Computed values

Cu (Fm-3m), (501) surface, unreconstructed, vicinal to (100) / LDA on rescaled PBEsol geometries (remark: not checked against measurements) / work function 4.77 eV [lab value: Cu (Fm-3m): work function = 4.4 eV (solid, thermionic emission)]
one-atom-thick Mo film lattice-matched to Ru(0001) / PBEsol (remark: the added element's arrangement is assumed) / work function 5.09 eV